First-principles data

According to rev-vdW-DF2, tailed-C7 adsorbed on Rh(111) (tailed-C7: a ring of six bare carbon atoms with a seventh on it) has a net Bader charge of the adsorbate of -1.15 e, a ΔΦ (after minus before adsorption) at one adsorbate per 1.01 nm² of -0.04 eV and a highest unscaled harmonic adsorbate frequency ω_max of 1251 1/cm.
At the r2SCAN+rVV10 level, HfCl4 adsorbed at the a-SiO2 surface with an F density of 4.1 per nm² (molecular adsorption, coverage 0.69 nm⁻²) (remark: one small patch, and a learned potential made the glass; the surface is metastable, as it has a lower form) shows a net Bader charge of the adsorbate of 0.04 e and an E_vac(after adsorption) − E_vac(before adsorption) of 0.07 eV.
According to r2SCAN+rVV10, BCl3 on an unpassivated Ge(100) wafer surface, p(2×2) with buckled dimers (molecular adsorption, coverage 0.78 nm⁻²) (remark: partly dissociated, with a bond stretched by over 18%; at best metastable, as a reacted form is lower in r2SCAN+rVV10) has a net Bader charge of the adsorbate of -0.62 e and an E_vac(after adsorption) − E_vac(before adsorption) of 0.54 eV.
At the rev-vdW-DF2 level, C2* on CoSi2(111) (Si-terminated) with 8.1 O per nm² pre-adsorbed (1.12 nm² surface supercell) (remark: the surface itself rearranges; the layer rearranges into a lower form than its reference; an adsorbed state may be short-lived; the layer has a lower arrangement that the search missed; the search may have missed a lower arrangement of the layer; may include a further rebuilding of the surface) shows a net Bader charge of the adsorbate of -1.63 e, a change in work function due to adsorption of 0.04 eV and a highest unscaled harmonic adsorbate frequency ω_max of 1811 1/cm.
At the r2SCAN+rVV10 level, CF2 adsorbate on a fluorinated wurtzite-type ZnO(10-10) slab, 11.9 F atoms/nm² (molecular adsorption, coverage 0.75 nm⁻²) (remark: the surface is metastable, as it has a lower form; at best metastable, as a reacted form is lower in r2SCAN+rVV10; a bond of the surface opens) shows a net Bader charge of the adsorbate of 0.07 e and an E_vac(after adsorption) − E_vac(before adsorption) of 0.08 eV.
At the rev-vdW-DF2 level, CH3C(CH2)(CH3)N adsorbed on Si-terminated hexagonal MoSi2(10-11) shows a net Bader charge of the adsorbate of -1.71 e, a ΔΦ (after minus before adsorption) at one adsorbate per 1.07 nm² of -0.61 eV and a highest unscaled harmonic adsorbate frequency ω_max of 3019 1/cm.
At the r2SCAN+rVV10 level, pyridine adsorbed on hydroxylated hexagonal La2O3(0001), with 10.0 OH per nm² (molecular adsorption, coverage 0.83 nm⁻²) (remark: one of several forms of this termination; the surface is metastable, as it has a lower form) shows a net Bader charge of the adsorbate of 0.00 e and an E_vac(after adsorption) − E_vac(before adsorption) of -0.31 eV.
According to rev-vdW-DF2, CHCHCHC(C)CH adsorbed on Ni-terminated δ-Ni2Si(100) (axes b < a < c) has a net Bader charge of the adsorbate of -2.56 e, a ΔΦ (after minus before adsorption) at one adsorbate per 1.05 nm² of -0.43 eV and a highest unscaled harmonic adsorbate frequency ω_max of 3066 1/cm.
According to r2SCAN+rVV10, acetone adsorbed on Ir(111), with a quarter layer of O in fcc hollows (2×2) (molecular adsorption, coverage 0.98 nm⁻²) has a net Bader charge of the adsorbate of 0.10 e and an adsorbate-induced work function change of -1.55 eV.
According to r2SCAN+rVV10, TiI4 adsorbed on fluorinated α-Al2O3(0001), with 15.3 bridging F per nm² (coverage 0.73 per nm², intact) has a net Bader charge of the adsorbate of 0.05 e and an E_vac(after adsorption) − E_vac(before adsorption) of 0.05 eV.
According to r2SCAN+rVV10, Ta(NMe2)5 adsorbed on TiN(111), with a full layer of NH in the places of the next N (molecular adsorption, coverage 0.68 nm⁻²) (remark: an idealized termination) has a net Bader charge of the adsorbate of -0.01 e and an adsorbate-induced work function change of -0.17 eV.
At the rev-vdW-DF2 level, cyclo[CCH2CH2CHCHCH2CH2CH] on the Al termination of θ-CuAl2(001) shows a net Bader charge of the adsorbate of -2.02 e, a ΔΦ (after minus before adsorption) at one adsorbate per 1.46 nm² of -0.19 eV and a highest unscaled harmonic adsorbate frequency ω_max of 3023 1/cm.
At the rev-vdW-DF2 level, N(ads) on Mo(110) with an existing CN coverage of 5.3 nm⁻² (1.12 nm² surface supercell) (remark: the layer rearranges into a higher form than its reference, and a lower one may exist) shows a net Bader charge of the adsorbate of -1.27 e, a change in work function due to adsorption of 0.16 eV and a highest unscaled harmonic adsorbate frequency ω_max of 539 1/cm.
According to r2SCAN+rVV10, the GeH4 adsorption complex on clean Al(111) (molecular adsorption, coverage 0.91 nm⁻²) (remark: some Bader basins are ill defined) has a net Bader charge of the adsorbate of -0.03 e.
At the rev-vdW-DF2 level, Ru(EtCp)2 adsorbed on Ru(0001) precovered with 5.0 H per nm² (1.59 nm² surface supercell) (remark: the search may have missed a lower arrangement of the layer) shows a net Bader charge of the adsorbate of 0.05 e, a change in work function due to adsorption of -1.31 eV and a highest unscaled harmonic adsorbate frequency ω_max of 3148 1/cm.
At the r2SCAN+rVV10 level, NiCp2 adsorbed on Si(100)-(2×1), with one OH and one H on each dimer, and every OH on the same side of the row (molecular adsorption, coverage 0.85 nm⁻²) (remark: at best metastable, as a reacted form is lower in r2SCAN+rVV10) shows a net Bader charge of the adsorbate of 0.02 e, an E_vac(after adsorption) − E_vac(before adsorption) of -0.23 eV and an absolute net spin population of the adsorbate from Hirshfeld analysis of 1.95 μ_B.
According to r2SCAN+rVV10, HfCp(NMe2)3 adsorbed on amorphous HfO2 with 6.7 OH per nm² (coverage 0.84 per nm², intact) (remark: one small patch, and a learned potential made the glass; at best metastable, as a reacted form is lower in r2SCAN+rVV10; a bond of the surface opens) has a net Bader charge of the adsorbate of 0.07 e and an E_vac(after adsorption) − E_vac(before adsorption) of -0.22 eV.
According to r2SCAN+rVV10, Ga(NMe2)3 adsorbed on amorphous InGaZnO4 with 6.9 OH per nm² (molecular adsorption, coverage 0.86 nm⁻²) (remark: one small patch, and a learned potential made the glass; the surface is metastable, as it has a lower form; a bond of the surface opens) has a net Bader charge of the adsorbate of 0.15 e and an E_vac(after adsorption) − E_vac(before adsorption) of -0.48 eV.
According to rev-vdW-DF2, the BN(C(CH3)(NCH3))(CH3) adsorbate on the Ni(111) slab has a net Bader charge of the adsorbate of 0.10 e, a ΔΦ (after minus before adsorption) at one adsorbate per 0.85 nm² of -1.91 eV and a highest unscaled harmonic adsorbate frequency ω_max of 3080 1/cm.
According to rev-vdW-DF2, AlI adsorbed on the mixed aluminum/nickel-terminated (110) face of NiAl already covered with 7.5 chlorine atoms per square nanometer (0.94 nm² surface supercell) has a net Bader charge of the adsorbate of 1.39 e, a change in work function due to adsorption of 0.35 eV and a highest unscaled harmonic adsorbate frequency ω_max of 366 1/cm.
According to r2SCAN+rVV10, CH3CH2SH on pristine RuAl(110) (molecular adsorption, coverage 1.00 nm⁻²) (remark: at best metastable, as a reacted form is lower in r2SCAN+rVV10) has a net Bader charge of the adsorbate of -0.06 e and an adsorbate-induced work function change of -0.98 eV.
At the r2SCAN+rVV10 level, OH/freestanding 1L-MoS2 with V_S in the top S plane at a concentration of 1 per 16 sites of that plane (molecular adsorption, coverage 0.72 nm⁻²) shows a net Bader charge of the adsorbate of -0.59 e, an E_vac(after adsorption) − E_vac(before adsorption) of -0.17 eV and an absolute net spin population of the adsorbate from Hirshfeld analysis of 0.09 μ_B.
At the r2SCAN+rVV10 level, MeOH adsorbed on W(110), with half a layer of O in threefold hollows (2×1) (molecular adsorption, coverage 0.88 nm⁻²) shows a net Bader charge of the adsorbate of 0.06 e and an adsorbate-induced work function change of -0.83 eV.
At the r2SCAN+rVV10 level, N2 precursor or reactant on an unpassivated β-Ga2O3(010) surface (molecular adsorption, coverage 0.73 nm⁻²) (remark: the surface is metastable, as it has a lower form) shows a net Bader charge of the adsorbate of 0.02 e and an E_vac(after adsorption) − E_vac(before adsorption) of -0.26 eV.
At the rev-vdW-DF2 level, Ti(CH3NCH2)(N(CH3)2)2Cp adsorbed on Si-terminated C54-TiSi2(111) shows a net Bader charge of the adsorbate of -0.69 e, a ΔΦ (after minus before adsorption) at one adsorbate per 1.82 nm² of -1.16 eV and a highest unscaled harmonic adsorbate frequency ω_max of 3148 1/cm.
At the r2SCAN+rVV10 level, N2H4 on an isolated monolayer of WSe2 (molecular adsorption, coverage 0.66 nm⁻²) shows a net Bader charge of the adsorbate of 0.01 e and an E_vac(after adsorption) − E_vac(before adsorption) of -0.19 eV.
According to rev-vdW-DF2, HCl adsorbed on the mixed aluminum/scandium-terminated (111) face of Al3Sc already covered with 8.6 chlorine atoms per square nanometer (1.16 nm² surface supercell) has a net Bader charge of the adsorbate of -0.02 e, a change in work function due to adsorption of 0.13 eV and a highest unscaled harmonic adsorbate frequency ω_max of 2724 1/cm.
At the r2SCAN+rVV10 level, atomic Cl adsorbed on the clean NiO(100) surface (0.73 adsorbates per nm²) (remark: no Hubbard U) shows a net Bader charge of the adsorbate of -0.66 e, an E_vac(after adsorption) − E_vac(before adsorption) of 0.98 eV and an absolute net spin population of the adsorbate from Hirshfeld analysis of 0.03 μ_B.
According to rev-vdW-DF2, the CHC adsorbate on the Co/Si-terminated CoSi(100) slab with a pre-existing Si adlayer of 12.8 atoms nm⁻² (1.17 nm² surface supercell) has a net Bader charge of the adsorbate of -2.72 e, a change in work function due to adsorption of -0.09 eV and a highest unscaled harmonic adsorbate frequency ω_max of 2943 1/cm.
At the r2SCAN+rVV10 level, adsorbed H2O2 on rutile TiO2(110) after chlorination to 2.6 terminal plus 2.6 bridging Cl per nm² (molecular adsorption, coverage 0.87 nm⁻²) (remark: at best metastable, as a reacted form is lower in r2SCAN+rVV10) shows a net Bader charge of the adsorbate of 0.04 e and an E_vac(after adsorption) − E_vac(before adsorption) of -0.28 eV.
At the rev-vdW-DF2 level, CH3N(C)CHCH2N(CH2)CH2 adsorbed on Al/Co-terminated CoAl(110) shows a net Bader charge of the adsorbate of -1.61 e, a ΔΦ (after minus before adsorption) at one adsorbate per 0.91 nm² of -1.38 eV and a highest unscaled harmonic adsorbate frequency ω_max of 3031 1/cm.